Simulation summary

crystal & case & theory & remark & result \\
\hline
exchange reaction NbBr$_{5}$(g) + Al(N(CH$_{3}$)$_{2}$)3(g) → Nb(N(CH$_{3}$)$_{2}$)Br$_{4}$(g) + Al(N(CH$_{3}$)$_{2}$)2Br(g) & - & PW6B95-D3(BJ)//ωB97X-D3(BJ) & not checked against measurements & singlet TS enthalpy at 298 K with respect to the isolated reactants (step 2 of 2) -115.9 kJ mol⁻¹ \\
the gas-phase silylation ReCl5 + Si2H6 → Re(SiH3)Cl4 + SiH3Cl & - & r²SCAN-D4//ωB97X-D3(BJ) (ωB97X-V for some structures) & not checked against measurements; a lower saddle may exist; part of the path wasn't followed, so the barrier may be higher; strong spin-orbit coupling is left out & ΔH‡ (298 K, triplet path, relative to separated reactants) 69.4 kJ mol⁻¹ \\
the gas-phase ligand exchange ZrF4 + SiCl4 → ZrClF3 + SiCl3F & - & CCSD(T)//ωB97X-D3(BJ) & not checked against measurements; part of the path wasn't followed, so the barrier may be higher; its basis overbinds saddles with such heavy atoms, so the barrier is probably too low & enthalpy of activation at 298 K measured from the separated reactants along the singlet path 45.2 kJ mol⁻¹ \\
gas-phase ligand exchange Ru(CH3)Cp(CO)2 + AlCl3 → Ru(CH3)Cl(CO)2 + AlCpCl2 & - & PW6B95-D3(BJ)//ωB97X-D3(BJ) & not checked against measurements; a lower saddle may exist & singlet TS enthalpy at 298 K with respect to the isolated reactants (step 1 of 2) 45.4 kJ mol⁻¹ \\
Ir(acac)(cod) + SiHCl$_{3}$ → Ir(SiCl$_{3}$)(cod) + Hacac (gas phase) & Hacac: acetylacetone (enol), acac: acetylacetonate, cod: 1,5-cyclooctadiene & r²SCAN-D4//ωB97X-D3(BJ) & not checked against measurements & singlet TS enthalpy at 298 K with respect to the isolated reactants (step 1 of 2) 16.2 kJ mol⁻¹ \\
the gas-phase silylation Pt(CH3)2(cod) + SiHCl3 → Pt(SiCl3)(CH3)(cod) + CH4 & cod: 1,5-cyclooctadiene & ωB97M-V//ωB97X-D3(BJ) & not checked against measurements & singlet TS enthalpy at 298 K with respect to the isolated reactants (step 2 of 2) 28.0 kJ mol⁻¹ \\
gas-phase ligand exchange between SnCl$_{4}$ and BBr$_{3}$ to form SnBrCl$_{3}$ and BBr$_{2}$Cl & - & PW6B95-D3(BJ)//ωB97X-D3(BJ) & not checked against measurements; part of the path wasn't followed, so the barrier may be higher & enthalpy of activation at 298 K measured from the separated reactants along the singlet path 42.7 kJ mol⁻¹ \\
gas-phase ligand exchange between PtF$_{6}$ and BCl$_{3}$ to form PtClF$_{5}$ and BCl$_{2}$F & - & r²SCAN-D4//ωB97X-D3(BJ) & not checked against measurements; strong spin-orbit coupling is left out & H(TS) − H(separated reactants) at 298 K for triplet step 1 of 2 -32.6 kJ mol⁻¹ \\
gas-phase reaction W(NH$_{2}$)$_{3}$Cl$_{3}$ + NH$_{3}$ → W(NH$_{2}$)$_{4}$Cl$_{2}$ + HCl & - & PW6B95-D3(BJ)//ωB97X-D3(BJ) & the same calculation in ωB97M-V missed its lab check on activation energies & singlet TS enthalpy at 298 K with respect to the isolated reactants (step 2 of 2) 32.0 kJ mol⁻¹ \\
the gas-phase reaction Mo(N(CH3)2)4 + Si(NH2)4 → Mo(N(CH3)2)3(NH2) + Si(NH2)3(N(CH3)2) & second reactant: a molecular model of an amino group; surface modeled: silicon nitride & ωB97M-V//ωB97X-D3(BJ) & not checked against measurements; DFT didn't confirm the whole path & singlet TS enthalpy at 298 K with respect to the isolated reactants (step 1 of 2) 14.2 kJ mol⁻¹ \\
the gas-phase ligand exchange Ru(acac)2(CO)2 + AlCl3 → Ru(acac)Cl(CO)2 + Al(acac)Cl2 & acac: acetylacetonate & r²SCAN-D4//ωB97X-D3(BJ) (ωB97X-V for some structures) & not checked against measurements & singlet TS enthalpy at 298 K with respect to the isolated reactants (step 1 of 2) -86.4 kJ mol⁻¹ \\
ligand redistribution PtCl2(CO)2(g) + GeH4(g) → PtHCl(CO)2(g) + GeH3Cl(g) & - & CCSD(T)//ωB97X-D3(BJ) & not checked against measurements; its basis overbinds saddles with such heavy atoms, so the barrier is probably too low & singlet TS enthalpy at 298 K with respect to the isolated reactants (step 2 of 2) 98.2 kJ mol⁻¹ \\